Simulation summary

compound, symmetry, theory, result
Au₄Sn₂GeBi, "I4/mmm, no. 139", r2SCAN, tin electric field gradient (V_zz) -2.84 ×10²¹ V/m²; quadrupole asymmetry parameter for tin 0.00; germanium electric field gradient (V_zz) -8.80 ×10²¹ V/m²; quadrupole asymmetry parameter for germanium 0.00; modulus of the germanium nuclear quadrupole coupling e²Qq/h 41.7 MHz; highest NQR transition frequency for Ge 6.95 MHz
Ir₄CoV₅, "P4/mmm, no. 123", r2SCAN, cobalt electric field gradient (V_zz) 3.96 ×10²¹ V/m²; quadrupole asymmetry parameter for cobalt 0.00; modulus of the cobalt nuclear quadrupole coupling e²Qq/h 40.2 MHz; highest NQR transition frequency for Co 8.61 MHz
HfTlRbS₃, "P2₁/m, no. 11", r2SCAN+rVV10, rubidium electric field gradient (V_zz) 5.40 ×10²¹ V/m²; quadrupole asymmetry parameter for rubidium 0.70; modulus of the rubidium nuclear quadrupole coupling e²Qq/h 17.4 MHz; highest NQR transition frequency for Rb 9.40 MHz; thallium electric field gradient (V_zz) -13.6 ×10²¹ V/m²; quadrupole asymmetry parameter for thallium 0.61
ZnPdLaCa, "Amm2, no. 38", r2SCAN, zinc electric field gradient (V_zz) 3.26 ×10²¹ V/m²; quadrupole asymmetry parameter for zinc 0.05; modulus of the zinc nuclear quadrupole coupling e²Qq/h 9.61 MHz; highest NQR transition frequency for Zn 2.88 MHz